Computed values

Task: estimate the HSE06 result for titanium adatom on free-standing single-layer 1T-HfS<sub>2</sub> (remark: not checked against measurements).
Answer: binding energy of the free neutral atom to the sheet (positive if bound) 3.48 eV